r2SCAN gives the (110) surface of Ti6PtBi [Pm-3] a surface energy per unit area of 1.85 J m-2. r2SCAN+rVV10 predicts that the (0001) surface of hexagonal NbW7Se16 [P-6m2] has a surface energy per unit area of 0.21 J m-2.